Q: What does transition-state theory on HSE06-D3(BJ)//r²SCAN+rVV10 give for the etch step (*O)SiF(CH3)2 + H2O(g) → *OH + SiF(CH3)2(OH)(g) (H2O breaking the last Si-O back bond) on single-silanol-terminated (101) surface of α-cristobalite SiO2 with a hydroxyl density of 4.9 nm⁻² (lateral cell size: 1.63 nm²) (remark: r2SCAN+rVV10 missed its lab check on barriers)?
A: The log10 reaction rate (s⁻¹ per free site, from gas, 1 Torr, 25 °C) is -14.8, the log10 reaction rate (s⁻¹ per free site, from gas, 1 Torr, 250 °C) is -7.7, the log10 reaction rate (s⁻¹ per free site, from gas, 1 Torr, 600 °C) is -3.9, the log10 of the rate constant in s⁻¹ for passage from the adsorbed state through the TS at 25 °C is -14.2, the log10 of the rate constant in s⁻¹ for passage from the adsorbed state through the TS at 250 °C is -2.9 and the log10 of the rate constant in s⁻¹ for passage from the adsorbed state through the TS at 600 °C is 3.0.

Task: estimate the HSE06 result for the Y–Y complex (Y_Hf–Y_Hf) in monoclinic hafnium oxide (P2_1/c) (charge -1, spin 1/2, about C1 symmetry, nucleus: Hf with 7 O at 2.04 to 2.26 Å, 3.89 Å from the atom with the most spin) (remark: a lower, rearranged state exists).
Answer: spin-up minus spin-down electron count in the atom's Voronoi cell -0.001 electrons and d-orbital spin population in the atom's PAW sphere -0.001 electrons